Simulation summary

## Sr2TiIrS6 [I4/m]
DFT-PBE results
mean density of states in a window of roughly ±0.2 eV centred on EF: 0.436 states/eV per atom

## Sn3GeSi2N8 [Pm]
DFT-PBE results
volume per atom: 13.8 A^3/atom

## InGaAl2N4 [P-42m], at 2.5 GPa
DFT-PBE results
lowest ω_opt(Γ) (< 0 if imaginary): 152.1 cm-1

## Hf3NbO8 [Amm2], -3% uniaxial strain along [010]
DFT-PBEsol results
longest Hf–neighbour distance in the first coordination sphere: 2.363 angstrom
average strain perpendicular to the loading direction: 1.077 %

## NiO [R-3m], +1% uniaxial strain along [11-20]
DFT-PBEsol results
cell parameter a: 2.923 angstrom
c-axis length: 7.059 angstrom
density ρ: 7.076 g/cm³
average distance from each atom to its closest neighbor: 2.057 angstrom
d_min(Ni–first shell): 2.057 angstrom
longest Ni–neighbour distance in the first coordination sphere: 2.064 angstrom
experiment: unstrained NiO (NaCl type, rhombohedrally distorted, R-3m): a = 4.18 Å; unstrained NiO (trigonal, R-3m): density 6.79 g/cm³ (296 K, X-ray density)

## AuIn5S8 [F-43m]
DFT-PBEsol results
density ρ: 5.424 g/cm³
average distance from each atom to its closest neighbor: 2.505 angstrom
cell parameter a: 10.80 angstrom
average distance from the Au site to its 4 nearest neighbors: 2.444 angstrom

## Si2CGe [Pmm2]
optB88-vdW results
remark: without LO-TO splitting
ω_max(Γ): 588 cm-1

## TaGe [P6_3/mmc]
revPBE results
volume per atom: 22.6 A^3/atom

## Ni3Au3Sn2 [R-3m], -1.5% biaxial strain in the (11-20) plane
DFT-PBEsol results
volume per atom: 15.7 A^3/atom

## Ga5AlN6 [R3], +1.6% uniaxial strain along [0001]
GFN1-xTB (tight binding) results
energy difference ΔE with respect to the unstrained lattice: 1.791 meV atom⁻¹
stress along the uniaxial loading direction (positive for tension): 2.773 GPa

## MgZn5S4Te2 [P3m1]
GLLB-SC results
CBM effective mass: 0.19 m0

## SnSi2C3 [P3m1]
rVV10 results
calculated lowest direct band-gap energy E_dir: 2.600 eV

## Sn2LaNbO6 [Fm-3m]
DFT-PBE results
CBM effective mass: 0.27 m0

## GeSb2S4, sheet, +1% biaxial strain in its plane
rev-vdW-DF2 results
energy difference ΔE with respect to the unstrained lattice: 1.248 meV atom⁻¹
average in-plane stress σ2D (+ tensile, − compressive): 1.113 N/m

## cubic perovskite BaZrO3, at 1.5 GPa
DFT-PBE results
remark: doubtful
static relative permittivity: 74.3
experiment: BaZrO3 (Pm-3m) at ambient pressure: static permittivity 43 (ceramic, at 1 MHz)

## SiO2 [P41212], at 6 GPa
non-SCC DFTB (tight binding) results
enthalpy with the I4/mmm phase taken as zero: -198.6 meV atom⁻¹

## 6H-GeC, started as P63mc
PBE+D3(BJ) results
volume per atom: 11.9 A^3/atom

## Sb4P3I3 [Pm], at 2 GPa
DFT-PBEsol results
cell parameter a: 11.44 angstrom
length of lattice vector b: 3.886 angstrom
c-axis length: 12.11 angstrom
density ρ: 5.932 g/cm³
average distance from each atom to its closest neighbor: 2.754 angstrom
d_min(Sb–first shell): 2.569 angstrom

## TiGe2O6 [C222], on the lattice of TiSi2O6
PBE0 results
calculated lowest direct band-gap energy E_dir: 6.966 eV

## AuAg9In2 [Cmmm]
r²SCAN+rVV10 results
remark: doubtful: it includes the strain energy of another functional's geometry
formation energy: -0.05 eV atom⁻¹

## MgZnO2 [C2/m]
rigid-ion Morse (force field) results
volume per atom: 9.3 A^3/atom

## Ru3PtRh2 [P3m1], -2% biaxial strain in the (0001) plane
DFT (LDA) results
volume per atom: 13.1 A^3/atom

## Na3LiFe4O8 [P1]
DFT-PBEsol results
maximum atom-resolved spin moment: 3.507 μB

## MgZn5O6 [P3m1], -2% biaxial strain in the (0001) plane
rigid-ion Morse (force field) results
energy difference ΔE with respect to the unstrained lattice: 5.685 meV atom⁻¹
mean biaxial stress (tension positive): -4.014 GPa